DFT results

When Cd₃HgZn₃S₇ in R3m is calculated with HSE06 hybrid DFT, the computed largest energy gap near the Fermi level is 1.667 eV and the computed energy of the lowest unoccupied state relative to the highest occupied state is 1.667 eV.
When the (100) face of Sc₂Se₂Te in Immm (3.9 Å film) is calculated with TM (remark: doubtful: it includes the strain energy of another functional's geometry), the specific surface energy is 0.71 J m⁻².
When the (112̄0) face of IrRhZn₄Si₂ in P6̄m2 (8.1 Å film) is calculated with HSE06 hybrid DFT (remark: doubtful: it includes the strain energy of another functional's geometry), the specific surface energy is 1.49 J m⁻².
When the (010) surface of Cd5S3Se2 in Cm (4.2 Å film) is calculated with r2SCAN meta-GGA, the specific surface energy is 0.35 J m⁻².
We ran PBEsol+DMFT on the (001) face of LaTiO₃ in C2/m (11.7 Å film) and found that its maximum long-time d-shell magnetic moment in the paramagnetic phase is 0.127 μ_B and its max. d-shell μ_inst is 1.251 μ_B.
We ran r²SCAN-L on a neutral S interstitial in Zn6S5Se in P1 (36-atom cell, from the pure elements) (remark: doubtful: it includes the strain energy of another functional's geometry) and found that its formation energy is 2.21 eV.
When the (100) surface of Zr2PdH2 in I4/mmm (9.5 Å film) is calculated with r2SCAN meta-GGA, the N(E) within ~0.2 eV of E_F is 0.678 states/eV per atom.
We ran SOGGA on the (010) surface of Ca3Zn2Si4 in C2/m (8.2 Å film) (remark: doubtful: it includes the strain energy of another functional's geometry) and found that its specific surface energy is 1.16 J m⁻².